Computed values

Q: What does rev-vdW-DF2 give for NH3 adsorbed on Rh(111) (remark: this method missed its lab check on binding energies)?
A: The harmonic ΔG_ads at 200 °C, 10 Pa is 0.00 eV, the harmonic ΔG_ads at 300 °C, 10 Pa is 0.22 eV and the harmonic ΔG_ads at 400 °C, 10 Pa is 0.43 eV.

Task: estimate the optB88-vdW//rev-vdW-DF2 result for HN(CH3)2 adsorbed on the Co/Si termination of CoSi2(110) (remark: the same calculation in rev-vdW-DF2 missed its lab check on binding energies).
Answer: harmonic ΔG_ads at 200 °C, 10 Pa 0.04 eV, harmonic ΔG_ads at 300 °C, 10 Pa 0.30 eV and harmonic ΔG_ads at 400 °C, 10 Pa 0.55 eV

Q: What does rev-vdW-DF2 give for NO adsorbed on the Al/Sc termination of Al3Sc(111) (remark: this method missed its lab check on binding energies)?
A: The harmonic ΔG_ads at 200 °C, 10 Pa is -1.97 eV, the harmonic ΔG_ads at 300 °C, 10 Pa is -1.71 eV and the harmonic ΔG_ads at 400 °C, 10 Pa is -1.46 eV.

Task: estimate the r2SCAN+rVV10//rev-vdW-DF2 result for the CH2NH/Mo(321) adsorption system (remark: the same calculation in rev-vdW-DF2 missed its lab check on binding energies).
Answer: harmonic ΔG_ads at 200 °C, 10 Pa -1.68 eV, harmonic ΔG_ads at 300 °C, 10 Pa -1.41 eV and harmonic ΔG_ads at 400 °C, 10 Pa -1.15 eV

Q: What does rev-vdW-DF2 give for N2 adsorbed on Cu(111) (remark: this method missed its lab check on binding energies)?
A: The harmonic ΔG_ads at 200 °C, 10 Pa is 0.78 eV, the harmonic ΔG_ads at 300 °C, 10 Pa is 0.95 eV and the harmonic ΔG_ads at 400 °C, 10 Pa is 1.11 eV.

Task: estimate the RPBE//rev-vdW-DF2 result for the Al(CH3)F2/Ru(0001) adsorption system (remark: the same calculation in rev-vdW-DF2 missed its lab check on binding energies; some starts fell apart, so it may be short-lived).
Answer: harmonic ΔG_ads at 200 °C, 10 Pa 0.70 eV, harmonic ΔG_ads at 300 °C, 10 Pa 0.96 eV and harmonic ΔG_ads at 400 °C, 10 Pa 1.21 eV

Q: What does optB88-vdW//rev-vdW-DF2 give for CH3NCH2 on the Si-terminated C49-TiSi2(021) surface (a < c < b) (remark: the same calculation in rev-vdW-DF2 missed its lab check on binding energies)?
A: The harmonic ΔG_ads at 200 °C, 10 Pa is -0.28 eV, the harmonic ΔG_ads at 300 °C, 10 Pa is 0.00 eV and the harmonic ΔG_ads at 400 °C, 10 Pa is 0.28 eV.

Q: What does r2SCAN+rVV10//rev-vdW-DF2 give for Al(C2H5)2(CH3)(ads) on Al3Ta(110) with Al termination (remark: the same calculation in rev-vdW-DF2 missed its lab check on binding energies)?
A: The harmonic ΔG_ads at 200 °C, 10 Pa is 0.00 eV, the harmonic ΔG_ads at 300 °C, 10 Pa is 0.32 eV and the harmonic ΔG_ads at 400 °C, 10 Pa is 0.63 eV.

Q: What does RPBE//rev-vdW-DF2 give for AlCpCl2 adsorbed on Al/Co-terminated CoAl(110) (remark: the same calculation in rev-vdW-DF2 missed its lab check on binding energies)?
A: The harmonic ΔG_ads at 200 °C, 10 Pa is 0.15 eV, the harmonic ΔG_ads at 300 °C, 10 Pa is 0.45 eV and the harmonic ΔG_ads at 400 °C, 10 Pa is 0.76 eV.

Task: estimate the rev-vdW-DF2 result for AlH2I adsorbed at the Al-terminated γ-TiAl(110) surface (remark: this method missed its lab check on binding energies; a bond is so stretched that an adsorbate may be little more than its pieces).
Answer: harmonic ΔG_ads at 200 °C, 10 Pa -0.90 eV, harmonic ΔG_ads at 300 °C, 10 Pa -0.63 eV and harmonic ΔG_ads at 400 °C, 10 Pa -0.37 eV

Task: estimate the r2SCAN+rVV10//rev-vdW-DF2 result for SiH2F2 adsorbed on Mo/Si-terminated tetragonal MoSi2(110) (remark: the same calculation in rev-vdW-DF2 missed its lab check on binding energies).
Answer: harmonic ΔG_ads at 200 °C, 10 Pa -0.26 eV, harmonic ΔG_ads at 300 °C, 10 Pa -0.01 eV and harmonic ΔG_ads at 400 °C, 10 Pa 0.23 eV

Q: What does RPBE//rev-vdW-DF2 give for the AlF3/W(110) adsorption system (remark: the same calculation in rev-vdW-DF2 missed its lab check on binding energies)?
A: The harmonic ΔG_ads at 200 °C, 10 Pa is -0.06 eV, the harmonic ΔG_ads at 300 °C, 10 Pa is 0.19 eV and the harmonic ΔG_ads at 400 °C, 10 Pa is 0.44 eV.

Task: estimate the optB88-vdW//rev-vdW-DF2 result for adsorbed Al(N(CH3)2)Br2 on the Al-terminated (110) facet of Al3Ti (remark: the same calculation in rev-vdW-DF2 missed its lab check on binding energies).
Answer: harmonic ΔG_ads at 200 °C, 10 Pa -1.12 eV, harmonic ΔG_ads at 300 °C, 10 Pa -0.83 eV and harmonic ΔG_ads at 400 °C, 10 Pa -0.54 eV

Task: estimate the r2SCAN+rVV10//rev-vdW-DF2 result for SiCl2I2(ads) on NiSi2(111) with Si termination (remark: the same calculation in rev-vdW-DF2 missed its lab check on binding energies).
Answer: harmonic ΔG_ads at 200 °C, 10 Pa 0.74 eV, harmonic ΔG_ads at 300 °C, 10 Pa 1.00 eV and harmonic ΔG_ads at 400 °C, 10 Pa 1.27 eV

Q: What does r2SCAN+rVV10//rev-vdW-DF2 give for adsorbed Al(N(CH3)2)2Cl on the Al–Rh-terminated (110) surface of RhAl (remark: the same calculation in rev-vdW-DF2 missed its lab check on binding energies)?
A: The harmonic ΔG_ads at 200 °C, 10 Pa is -1.38 eV, the harmonic ΔG_ads at 300 °C, 10 Pa is -1.06 eV and the harmonic ΔG_ads at 400 °C, 10 Pa is -0.75 eV.

Task: estimate the r2SCAN+rVV10//rev-vdW-DF2 result for SiCl2 adsorbed on Si-terminated NbSi2(10-12) (remark: the same calculation in rev-vdW-DF2 missed its lab check on binding energies).
Answer: harmonic ΔG_ads at 200 °C, 10 Pa -1.06 eV, harmonic ΔG_ads at 300 °C, 10 Pa -0.81 eV and harmonic ΔG_ads at 400 °C, 10 Pa -0.56 eV